According to ωB97M-V//r²SCAN+rVV10, the etch step *Al + *NH2 + HCl(g) + H2O(g) → *Al-Cl + H2O(g) + NH3(g) (HCl turning NH2 into NH3, with H2O as the proton's relay) on AlN(0001), with NH2 on three in four of the top Al atoms and NH3 on the rest (1.00 nm² cell) (remark: not checked against measurements; the polar slab has an unscreened field) has an Ea (relative to an intermediate) of 1.28 eV, a saddle-point energy relative to the separated reactants of -0.36 eV and a reverse barrier height referenced to the adsorbed products of 1.40 eV.
At the PBEsol on r²SCAN+rVV10 geometries level, a shorted capacitor of polar (Pca21) ZrO2 (001) between B-ended ZrB2(0001) electrodes (8 cation planes thick, AlB2-type ZrB2 strained to fit the film, abrupt single-domain model, polarization counted from cubic fluorite) (remark: not checked against measurements) shows an electric field in the film perpendicular to the interfaces (positive in the polarisation direction) of 0.7 MV/cm.
According to r²SCAN+rVV10, a single palladium adatom on one pseudomorphic layer of Pd on Mo(110) (remark: not checked against measurements; the added element's arrangement is assumed) has an Ea for hopping along the fast-diffusion direction of 0.345 eV.
According to r²SCAN-D4//ωB97X-D3(BJ), F-atom loss on electron ionization of gaseous AlF₃(C₂H₄) (products: AlF₂(C₂H₄)⁺ + F + 2 e⁻) (remark: not checked against measurements) has a 0 K thermochemical threshold energy of 13.63 eV.
At the GGA-PBEsol level, cation-deficient wurtzite AlN with 2.08% of cation sites vacant to compensate Hf on 6.25% of cation sites (0 GPa, one Al₄₄Hf₃N₄₈ quasirandom supercell, spatially uniform +P to −P switching through P6_3/mmc) (remark: the same calculation in r2SCAN+rVV10 missed its lab check; real films switch at far lower fields) shows a theoretical intrinsic coercivity from the steepest slope of the polarization-reversal path, forward of 20.0 MV/cm and a theoretical intrinsic coercivity from the steepest slope of the polarization-reversal path, backward of 20.0 MV/cm.
At the r²SCAN on HSE06 geometries level, the (v_O + Hᵢ) complex in A-lanthanum(III) oxide (charge -2, spin 3/2, on the O site with 4 La at a mean 2.39 Å, about C3v symmetry, nucleus: La with 1 H at 2.33 Å and 6 O at 2.37 to 2.90 Å, 3.78 Å from the atom with the most spin, mean of 3 alike) (remark: hardly checked against measurements for such a metal; the ground state is unsure; the orbital term is left out, and may be large; the isotropic part lacks core polarization) shows a ¹³⁹La isotropic hyperfine coupling constant of 81.7 MHz and a lanthanum-139 axial hyperfine parameter b (with A∥ = a + 2b) of 5.69 MHz.
At the r²SCAN+rVV10 level, an O atom (in CO; bonded to C) of the adsorbed product of the step Ru(dmbd)(CO)3 → Ru(dmbd)(CO)2* + CO* (dmbd = 2,3-dimethylbutadiene) on clean Al(111) (at a coverage of 0.91/nm²) (remark: the product may have lower forms) shows an O–C bond length of 1.15 angstrom and a height z (z = 0 at the top heavy atom of the adsorbate-free surface) of 3.2 angstrom.
At the RPBE//rev-vdW-DF2 level, the reaction Mo(cyclo[CCHCHCHCHCH])* → Mo* + cyclo[CCHCHCHCHCH]* on Si-terminated tetragonal MoSi2(112) (remark: this method puts whole depositions too far uphill) shows a surface reaction energy ΔE, each adsorbate in its own cell of 0.93 eV.
At the rev-vdW-DF2 level, the loss of one H atom from adsorbed CH₃C(C)CC(CH)CH₂ to the Ru(10-15) surface, leaving CH₂C(C)CC(CH)CH₂* and H* (remark: this method missed its lab check) shows a transition-state energy relative to the adsorbed reactant of 0.42 eV.
At the HSE06 on r²SCAN geometries level, an O atom (bonded to 3 In and 1 Ga; 3.87 Å from the defect) at interstitial H (charge +1; as a hydroxyl; nearest metals In at 2.6 Å, In at 2.7 Å, In at 2.8 Å, Ga at 2.9 Å and In at 3.5 Å) in amorphous In-Ga oxide (In:Ga = 3:1) (remark: such values missed their lab check; a learned potential made the glass) shows a ¹⁷O C_Q of -2.87 MHz.
According to harmonic transition-state theory on RPBE//rev-vdW-DF2, the reaction [CH3][N]1[Si]2[N]([CH3])[C]12[CH3]* → cyclo[C(CH3)N(CH3)SiN(CH3)]* on Ir(111) (remark: an earlier saddle may be higher; further bonds break past the saddle) has a log10(k1/s⁻¹), forward step, T = 200 °C of -12.0, a log10(k1/s⁻¹), forward step, T = 300 °C of -8.4, a log10(k1/s⁻¹), forward step, T = 400 °C of -5.8 and a log10(k_rev/s⁻¹) at 300 °C of 7.9.
At the r²SCAN level, an O atom (bonded to 3 In and 1 Zn; 2.37 Å from the defect) at interstitial H (charge +1; as a hydroxyl; nearest metals In at 2.6 Å, In at 2.6 Å, In at 2.7 Å, In at 3.1 Å and In at 3.3 Å) in a-InGaZnO (In:Ga:Zn = 3:1:2) (remark: such values missed their lab check; a learned potential made the glass) shows a ¹⁷O C_Q of -2.52 MHz and a quadrupole asymmetry parameter η of 0.31.
According to HSE06 on r²SCAN+rVV10 geometries, In-doped monoclinic Hf₀.₅Zr₀.₅O₂ (P21/c) with In on 18.8% of cation sites and charge-compensating vacancies on 4.69% of O sites (fully relaxed Hf₁₃Zr₁₃In₆O₆₁ supercell, one special quasi-random structure) (remark: not checked against measurements; the polar phase is strongly distorted; a more distorted form of the stress-free polar phase is lower) has an E_HOMO − E_HOMO(polar Pca2_1 phase), anion-aligned of -0.10 eV and a ΔEC relative to the polar Pca21 phase (aligned at the anions) of 0.21 eV.
At the B2GP-PLYP-D3(BJ)//ωB97X-D3(BJ) level, the gas-phase ion-pair formation e⁻ + In(CH2SiMe3)Cl2 → InCl2⁻ + CH2SiMe3⁺ (rearranged) + e⁻ (remark: not checked against measurements) shows a 0 K thermochemical threshold energy of 5.90 eV.
At the DD-RSH-CAM level, Gd on Si's site in β-Si3N4 [P63/m] (remark: this charge state isn't settled) shows a closest gadolinium–nitrogen distance, charge state +2 of 2.25 angstrom, an off-center displacement of Gd (charge state +2) of 2.28 angstrom, a closest gadolinium–nitrogen distance, charge state +1 of 2.23 angstrom, an off-center displacement of Gd (charge state +1) of 2.16 angstrom, a closest gadolinium–nitrogen distance, charge state 0 of 2.22 angstrom and an off-center displacement of Gd (charge state 0) of 2.16 angstrom.
According to RPBE//rev-vdW-DF2, HfBr3 adsorbed on Si-terminated HfSi(210) (axes b < c < a) (remark: the same calculation in rev-vdW-DF2 missed its lab check) has an energy of adsorption (negative = exothermic) of -2.55 eV and a ΔEf (vs. Hf(s), HBr(g), H₂(g)) of -5.29 eV.
According to r²SCAN with semicore states, a Ga atom (bonded to 4 O at 1.77 to 1.95 Å) in a-InGaZnO (In:Ga:Zn = 5:1:3) (melt-quench model no. 1, without defects) (remark: such values missed their lab check; a learned potential made the glass) has a ⁷¹Ga quadrupole coupling constant (C_Q) of 24.0 MHz.
According to r²SCAN+rVV10, the reaction Ta-O + H2O → Ta-OH + H-O of one molecule with one Ta-O bond in Ta₂O₅ glass (scission of a representative 1.81 Å bond, with 5 O around the attacked tantalum and 2 Ta subtending 141° at the leaving oxygen) (remark: barely checked against measurements; a learned potential made the glass; probably about 0.2 eV too low, to judge by coupled cluster on molecules; the search is unsure in glasses with a metal; the attacked bond doesn't fully break) has a transition-state energy relative to the gas-phase molecule and pristine glass of 0.92 eV.
At the r²SCAN level, a Si dangling bond (backed by two Si and one Ge, a centre of the Pb family) near the interface of Si₀.₇₅Ge₀.₂₅(001)/SiO₂ interface with Si₀.₇₅Ge₀.₂₅ pseudomorphically strained to Si (0.9 Å into the Si0.75Ge0.25 from interface 1, total charge 0, reaction: Si• + H2O → Si-OH + H) (remark: one path at one site in one model; the released atom ends up bonded, not free; not checked against measurements) shows a forward energy barrier of 0.99 eV.
According to RPBE//rev-vdW-DF2, the reaction Ir(cod)Cp(g) → Ir(s) + 35/4 C(s) + 17/4 CH4(g) (cod: 1,5-cyclooctadiene) (remark: this method missed its lab check, putting depositions too far uphill) has a ΔE_elec of reaction of -4.98 eV, a ΔrG at 200 °C, pi = 1 bar for every gas of -7.28 eV, a ΔrG at 300 °C, pi = 1 bar for every gas of -7.71 eV and a ΔrG at 400 °C, pi = 1 bar for every gas of -8.12 eV.
At the ωB97M-V/C-PCM//B3LYP-D4 level, Si–Si bond cleavage by aqueous HF₂⁻ at the (100)-like SiF₂-Si edge site of the H-terminated Si10 cage cluster (3 extra explicit H2O, [etchant] = 1 M, associative pathway) (remark: this method missed its lab check) shows a Gibbs energy change ΔG for forming the prereaction complex from the separated reactants at 25 °C of 27.7 kJ mol⁻¹, a Gibbs free energy of the first transition state (Si-F bond formation) relative to the separated reactants at 25 °C of 29.7 kJ mol⁻¹, a Gibbs energy change from the separated reactants to the first intermediate (adduct) at 25 °C of -2.0 kJ mol⁻¹, a G_rel of intermediate 2 after bond scission and attachment of a new group to the center (25 °C, reference: separated reactants) of 35.0 kJ mol⁻¹, a ΔG(separated reactants → H-transfer TS3) at 25 °C of 40.0 kJ mol⁻¹ and a G_rel of the product complex (25 °C, reference: infinitely separated reactants) of -115.6 kJ mol⁻¹.
At the ωB97M-V//ωB97X-D3(BJ) level, the gas-phase dissociation AgCl(PMe3)⁺ → Ag(PMe3)⁺ + Cl (remark: not checked against measurements) shows a dissociation energy (T = 0 K) of 0.95 eV.
At the one-shot HSE06 on r²SCAN+rVV10 orbitals and geometries level, a free-standing ZrO₂ slab (parent phase: tetragonal P42/nmc, orientation: (100), cation layers: 8) (3.6 × 3.6 × 5.2 Å cell setting, +1.5% equibiaxial strain, adsorbate-free) (remark: not checked against measurements; it may have no barrier to the lower form; only metastable; the k-mesh can miss a band edge) shows a VBM depth below the mean vacuum level of the two faces of 6.96 eV, an average electron affinity (EA) of the top and bottom surfaces of 2.05 eV and a calculated band gap Eg (counting any surface states) of 4.91 eV.
According to RPBE//rev-vdW-DF2, Nb(CH₃)Cl₂(ads) → Nb(CH₃)Cl(ads) + Cl(ads) on Si-terminated NbSi₂(10-12) (remark: this method puts whole depositions too far uphill; the surface itself rearranges) has a surface reaction energy ΔE, each adsorbate in its own cell of -0.12 eV.
At the PBEsol on rescaled r²SCAN geometries (VASP) level, Y substituting for In at an intrinsic stacking fault (ISF) on (111) in cubic indium monoarsenide [#216] (charge state 0) (remark: not checked against measurements) shows a ΔE_seg (site adjacent to the fault plane, nearest position, negative = segregation favored) of -0.116 eV.
At the r²SCAN+rVV10 level, Zr-doped rutile TiO₂ (1 Zr replacing Ti in 8 formula units) (P-1 phase under (101) epitaxial strain to match RuO₂) (remark: not checked against measurements; for one orientation of the dopants) shows an effective number of neighbours coordinating zirconium of 6, a maximum displacement of zirconium atoms from their ideal sites of 0.00 angstrom and a maximum displacement of oxygen atoms from their ideal sites of 0.16 angstrom.
At the r²SCAN+rVV10 level, the reaction [C2H3O2]* + Ru(tmm)(CO)3 → [C2H3O2]Ru(tmm)(CO)2* + CO (Ru(tmm)(CO)3 = tricarbonyl(trimethylenemethane)ruthenium) at a full inhibitor layer of acetic acid (bound by AcOH → C2H3O2* + ½ H2; 7.4 per nm²) on clean W(110) (1.48 nm² surface unit cell) (remark: not checked against measurements; an unconfirmed saddle) shows a ΔE‡ relative to the separated reactants of 1.44 eV and an activation energy Ea referenced to the adsorbed state of 1.84 eV.
At the a collision-limit estimate on ωB97M(2)//PBE0-D3(BJ) level, the gas-phase reaction SnCl2(OMe2) → SnCl2 + Me2O (remark: not checked against measurements) shows an upper limit of log10 k∞ (k∞ in s⁻¹) at 200 °C of 9.5, an upper limit of log10 k∞ (k∞ in s⁻¹) at 300 °C of 10.9 and an upper limit of log10 k∞ (k∞ in s⁻¹) at 400 °C of 11.9.
At the r²SCAN+rVV10 level, zinc blende ZnO with Be on 33.3% of the cation sites (stress-free, one quasi-random Zn32Be16O48 cell) (remark: the same calculation in HSE06 missed its lab check) shows a calculated band gap Eg (counting any defect levels) of 2.26 eV.
According to r²SCAN + a Boltzmann size-effect model, L12 ZrRh3 [Pm-3m] ((110) top surface, current in that plane and perpendicular to [001], single crystal with fully diffuse surfaces) (remark: not checked against measurements; its bulk resistivity comes from a calculation that missed its lab check) has a square-wire resistivity at 295 K and 5 nm linewidth of 27.3 μΩ cm, a square-wire resistivity at 295 K and 10 nm linewidth of 19.4 μΩ cm and a square-wire resistivity at 295 K and 20 nm linewidth of 15.4 μΩ cm.
According to r²SCAN, an In atom (bonded to 4 O; to 5 O without the defect; 2.54 Å from the defect) at an O vacancy holding one H (charge +1; as H on metal; the missing O was bonded to 2 In and 2 Zn; nearest metals Zn at 2.0 Å, In at 2.3 Å, Zn at 2.4 Å, In at 2.5 Å and Zn at 2.9 Å) in amorphous In-Ga-Zn oxide (In:Ga:Zn = 5:1:6) (remark: not checked against measurements; a learned potential made the glass; without the cell's charged background, about 0.2 eV higher per unit of positive charge; with the core hole its sign may differ) has an In 1s binding energy shift without final-state effects, relative to the In average in the defect-free film of 0.37 eV and an In 1s binding energy shift in the initial-state approximation, relative to the same atom without the defect of 0.55 eV.
According to PBEsol + Boltzmann transport with a constant mean free path, orthorhombic Nb₂B₃ [#63] (at the r2SCAN equilibrium geometry, lattice constants ordered c < a < b) (remark: the same calculation in r2SCAN missed its lab check) has a nH(295 K) from the magnitude of the mean Hall coefficient of 13.2 ×10²² cm⁻³ and a Hall mobility at 295 K normalized to a 1 nm mean free path of 0.441 cm2/V·s.